r2SCAN meta-GGA run on Cu2Ag2Au3 (Cmmm) finished: Cu–Au nearest-neighbor distance = 2.69 Å, dNN(Ag–Ag) = 2.80 Å
r2SCAN meta-GGA run on Fe2MoSi (P4/mmm) finished: absorptive part ε2 of the interband dielectric function averaged from 800 to 2500 nm = 40